r²SCAN+U run on Mn2WO5 (manganese tungsten oxide) (Immm, #71) finished: volume per atom = 14.0 A^3/atom
r²SCAN run on TiNb5Mn9Sn4Ge (I-4) finished: E_form = -0.12 eV atom⁻¹
r²SCAN run on RbLi(NO3)2 (Pc), (111) surface finished: specific surface energy = 0.17 J/m2
r²SCAN run on BaRh2Ge2As4 (P-1, #2) finished: density ρ = 6.52 g/cc, energy above the convex hull of competing phases = 157 meV atom⁻¹, E_coh per atom = 4.07 eV atom⁻¹, DOS(EF) = 0.28 per eV per atom
r²SCAN run on BaGdO (P21/m) (remark: the magnetic order is undecided) finished: largest atomic magnetic moment = 6.94 μB, spontaneous magnetization = 0.00 T, absolute spin polarisation at the Fermi level = 0.00 %, energetic preference for ferromagnetism over the lowest-lying alternative ordering = -14 meV per magnetic atom
r²SCAN+U run on Ce2Cl5F2 (Cmmm) finished: volume per atom = 29.9 A^3/atom
r²SCAN run on Cr3Fe3Ge2B (P-62m, #189) finished: theoretical band-gap energy = 0.00 eV
r²SCAN run on Mn-Al-Sn compound MnAl2Sn (P4/mmm, #123) finished: largest atomic magnetic moment = 3.96 μB, spontaneous magnetization = 0.63 T, absolute spin polarisation at the Fermi level = 17 %, energetic preference for ferromagnetism over the lowest-lying alternative ordering = 24 meV per magnetic atom
r²SCAN run on zinc-blende BP (F-43m, #216), (111) facet (remark: may be polar) finished: specific surface energy = 2.73 J/m2
r²SCAN run on Cu8Al2O7 (copper aluminum oxide) (R-3m, #166), nonmagnetic calculation finished: volume per atom = 11.1 A^3/atom
HSE06 run on Co2O(PO4) (C2/c, #15) finished: volume per atom = 10.8 A^3/atom
r²SCAN with spin-orbit coupling, self-consistent run on Ba8Mn3Os4WO24 (R-3m, #166) finished: K (self-consistent r2SCAN+SOC) = 3.16 MJ/m³, E_MCA per magnetic atom (self-consistent r2SCAN+SOC) = 1.529 meV
r²SCAN+U+rVV10 run on MoSeF7 (P-3m1, #164) (remark: the magnetic order is undecided) finished: largest atomic magnetic moment = 0.11 μB, spontaneous magnetization = 0.01 T, absolute spin polarisation at the Fermi level = 60 %
r²SCAN+rVV10 run on Cd2AlAsS2 (R3m, #160) finished: energy above the convex hull of competing phases = 11 meV atom⁻¹
r²SCAN run on Ni-Ir compound Ni6Ir (P-1, #2) finished: largest atomic magnetic moment = 0.89 μB, spontaneous magnetization = 0.79 T, absolute spin polarisation at the Fermi level = 64 %, energetic preference for ferromagnetism over the lowest-lying alternative ordering = 19 meV per magnetic atom
r²SCAN+rVV10 run on ZnFeAl2Te6 (zinc iron aluminum telluride) (P2, #3) finished: largest atomic magnetic moment = 3.32 μB, spontaneous magnetization = 0.00 T, absolute spin polarisation at the Fermi level = 4 %, energetic preference for ferromagnetism over the lowest-lying alternative ordering = -75 meV per magnetic atom
r²SCAN run on CoNi4GeTe2 (R-3m, #166) finished: volume per atom = 15.1 A^3/atom
r²SCAN run on Ta-Mn compound TaMn (P4/nmm, #129), (110) facet finished: work function = 4.40 eV
r²SCAN run on ScRhP (P-62m) finished: volume per atom = 15.1 A^3/atom
r²SCAN run on SrRu2Si (strontium ruthenium silicide) (P21/m, #11) finished: density ρ = 5.86 g/cc, energy above the convex hull of competing phases = 66 meV atom⁻¹, E_coh per atom = 5.19 eV atom⁻¹, DOS(EF) = 0.43 per eV per atom
derived from DFT (r²SCAN) run on YS2 (yttrium sulfide) (P21/c, #14) finished: band gap of the r2SCAN starting point for G0W0 = 2.60 eV
r²SCAN run on V-Fe-Zn compound V3Fe5Zn2 (P4mm, #99) finished: volume per atom = 12.6 A^3/atom
PBEsol run on Pd3TiS4 (Pm-3n), (310) surface finished: specific surface energy = 0.07 J/m2
r²SCAN+rVV10 run on PbS2 (lead sulfide) (P-3m1, #164), (11-21) facet finished: specific surface energy = 0.26 J/m2
r²SCAN run on LiI (P63/mmc) finished: net spin moment = 0.00 μB/atom
r²SCAN+rVV10 run on InSe (indium selenide) (C2/m, #12), (20-1) facet finished: specific surface energy = 0.41 J/m2
r²SCAN run on Ba-Mn-Pd compound BaMnPd6 (Fm-3m, #225) finished: volume per atom = 17.3 A^3/atom
r²SCAN run on Ag2Co(SO4)F3 (P1), (110) surface, another cut (remark: may be polar) finished: specific surface energy = 0.29 J/m2
r²SCAN+U run on La2CuAlO6 (lanthanum copper aluminum oxide) (R-3, #148), (11-20) facet finished: specific surface energy = 1.32 J/m2
r²SCAN run on Sr3YScAs4 (strontium yttrium scandium arsenide) (Cm, #8) finished: density ρ = 4.46 g/cc, energy above the convex hull of competing phases = 57 meV atom⁻¹, E_coh per atom = 4.25 eV atom⁻¹, DOS(EF) = 0.02 per eV per atom
r²SCAN+rVV10 run on Sc2TaS5 (scandium tantalum sulfide) (P63/mmc, #194) (remark: the magnetic order is undecided) finished: net spin moment = 0.05 μB/atom
r²SCAN run on Mn5Pd3 (Cmmm) finished: stabilization energy of the lowest collinear or noncollinear state relative to the ferromagnet = 118 meV per magnetic atom